Simulation summary

r²SCAN+rVV10 gives the (210) surface of CsAg (space group Fm-3m, cubic) a surface energy of 0.19 J/m².
HSE06+D3 predicts that NaGeN (space group R3m, rhombohedral) has a formation energy of -0.26 eV per atom.